First-principles data

At the DFT-r2SCAN level, Mn3GaVSe8 [R3m] (remark: doubtful) shows a DOS within ~0.4 eV of EF of 0.276 states/eV per atom, a spin polarization ratio near the Fermi energy of 46.51 % and a maximum local spin moment of 2.992 Bohr magnetons.
According to DFT-r2SCAN, Ta10Nb3 [P-1] has a DOS within ~0.4 eV of EF of 1.280 states/eV per atom.
At the DFT-r2SCAN level, FePt3Ni8 [P2/m] shows a DOS within ~0.4 eV of EF of 0.974 states/eV per atom, a spin polarization ratio near the Fermi energy of -66.17 % and a maximum local spin moment of 3.220 Bohr magnetons.
At the optPBE-vdW level, In2Al4N5As [P3m1] (on the lattice of Ga2Al4N5As) shows a DOS within ~0.4 eV of EF of 0.105 states/eV per atom.
At the DFT-PBEsol level, Ti3Ru2Ir [I4/mmm] (I4/mmm site ordering, fraction of unlike pairs = 56%) shows a DOS within ~0.4 eV of EF of 0.891 states/eV per atom and an energy relative to the P4/mmm ordering of -4.701 meV/atom.
At the PBEsol+SOC level, ordered MnRu2Sb0.25As0.75 [Pm-3m] shows a DOS within ~0.4 eV of EF of 0.611 states/eV per atom, a maximum local spin moment of 3.390 Bohr magnetons and a largest absolute orbital contribution to an atom's magnetic moment of 0.040 Bohr magnetons.
According to vdW-DF-C09, H6NiO3F3 [R3m] has a DOS within ~0.4 eV of EF of 0.197 states/eV per atom, a spin polarization ratio near the Fermi energy of 97.66 % and a maximum local spin moment of 0.782 Bohr magnetons.
According to DFT-r2SCAN, Mn4FeRu3Ni4Ga4 [P-43m] (ε_[111] = -0.75%, uniaxial) has a DOS within ~0.4 eV of EF of 0.510 states/eV per atom, a spin polarization ratio near the Fermi energy of 63.14 %, a maximum local spin moment of 3.419 Bohr magnetons, a strain energy Es of 0.694 meV/atom and a uniaxial stress (+ tensile, − compressive) of -2.448 GPa.
According to optB88-vdW, ordered Au2Zn0.5Cd0.5O4 [F-43m] (remark: doubtful: the cells may be in different spin or electronic states, so their differences needn't come from the stated change) has a DOS within ~0.4 eV of EF of 0.882 states/eV per atom.
At the DFT-HSE06 level, MgNi2Te3 [P6322] shows a DOS within ~0.4 eV of EF of 0.417 states/eV per atom.
At the optB88-vdW level, Rh3PO7 [R3m] (remark: doubtful: the average over energy may be far from the value at the Fermi level itself, and can even change the other way) shows a DOS within ~0.4 eV of EF of 0.510 states/eV per atom.
According to DFT (LDA), InSb [Pmna] (ε_[001] = -1.5%, uniaxial) has a DOS within ~0.4 eV of EF of 0.517 states/eV per atom.
According to DFT-PBEsol, NbMoCo [Cm] (pressurized to 7.5 GPa) has a DOS within ~0.4 eV of EF of 1.000 states/eV per atom.
At the DFT-PBEsol level, TiAg6Al5 [Cmmm] shows a DOS within ~0.4 eV of EF of 0.445 states/eV per atom.
At the DFT-HSE06 level, Ru2VO6 [Cmmm] shows a DOS within ~0.4 eV of EF of 0.229 states/eV per atom.
According to LAK, LiFeI4 [P2/m] (spin-unpolarized) has a DOS within ~0.4 eV of EF of 1.155 states/eV per atom.
At the BEEF-vdW level, La3YAu4Pb4 [C2/m] (same cell size and shape as La3YAu4Ge4) shows a DOS within ~0.4 eV of EF of 0.513 states/eV per atom.
At the DFT-PBEsol level, Co5AuAgIn5 [Cm] shows a DOS within ~0.4 eV of EF of 0.898 states/eV per atom and a spin polarization ratio near the Fermi energy of -52.88 %.
At the DFT-PBEsol level, YMn2SnSi [I4mm] shows a DOS within ~0.4 eV of EF of 0.569 states/eV per atom and a maximum local spin moment of 2.178 Bohr magnetons.
According to MS-B86bl, Y3ZnGa2 [I4/mmm] (I4/mmm site ordering, fraction of unlike pairs = 56%) has a DOS within ~0.4 eV of EF of 0.570 states/eV per atom.
According to DFT-r2SCAN, Nb11Ru [Immm] (-1.5% uniaxial strain along [010]) has a DOS within ~0.4 eV of EF of 1.072 states/eV per atom, a strain energy Es of 2.784 meV/atom and a uniaxial stress (+ tensile, − compressive) of -3.003 GPa.
According to SOGGA11, Ru2Co11NiZn2 [I4/mmm] has a DOS within ~0.4 eV of EF of 1.649 states/eV per atom, a spin polarization ratio near the Fermi energy of -22.09 % and a maximum local spin moment of 1.323 Bohr magnetons.
According to LAK, OsGaO4 [P21/c] has a DOS within ~0.4 eV of EF of 0.492 states/eV per atom.
At the BEEF-vdW level, Ag9Al5Si [R3] shows a DOS within ~0.4 eV of EF of 0.228 states/eV per atom.
According to TM, HfRhP [Pnma] (biaxially strained by +3% in the (001) plane, cell otherwise fixed) (remark: doubtful) has a DOS within ~0.4 eV of EF of 0.249 states/eV per atom.
According to DFT-PBEsol, Ba2Ru2O7 [Fd-3m] has a DOS within ~0.4 eV of EF of 0.833 states/eV per atom.
At the SG4 level, AlGaIn6N6Sb2 [Cm] shows a DOS within ~0.4 eV of EF of 0.203 states/eV per atom.
At the vdW-DF2 level, La2Y4Li5Au [I4/mmm] shows a DOS within ~0.4 eV of EF of 1.139 states/eV per atom.
At the DFT-r2SCAN level, CuAg3Au3In5 [P3m1] shows a DOS within ~0.4 eV of EF of 0.362 states/eV per atom.
At the DFT-PBEsol level, MoCo2Al [Fm-3m] (spins up-down-up-down) (remark: doubtful) shows a DOS within ~0.4 eV of EF of 1.107 states/eV per atom.
At the MS1 level, C14 TiCr2 [P63/mmc] (biaxially strained by -3% in the (0001) plane, cell otherwise fixed) shows a DOS within ~0.4 eV of EF of 0.701 states/eV per atom, a strain energy Es of 39.52 meV/atom and a half-trace of the in-plane stress tensor (compression negative) of -16.61 GPa.
At the DFT-HSE06 level, Mn3FePt2Ni6 [Pmm2] shows a DOS within ~0.4 eV of EF of 0.287 states/eV per atom, a spin polarization ratio near the Fermi energy of -32.24 % and a maximum local spin moment of 4.023 Bohr magnetons.